DFT results

[r2SCAN+rVV10] β-Si3N4(0001) with 6.0 × 10¹⁴ NH2/cm² and 6.0 × 10¹⁴ NH/cm², etch step (*N)2(*NH)HfF + HCl(g) → (*N)2HfClF···*NH2 (HCl adding across the Hf-N back bond (to *NH); Hf in place of the reacting Si atom; the site also has a dative bond to *NH), A_cell = 1.50 nm²: position of the slab's highest filled level prior to reaction, with the vacuum level set to zero = -4.55 eV, E_LUMO (slab, before reaction, vs. vacuum) = -0.71 eV, slab HOMO energy vs. vacuum after reaction, with any gas-phase product removed = -5.03 eV, position of the slab's lowest empty electronic level after the step and loss of any gaseous product (vacuum level set to zero) = -1.02 eV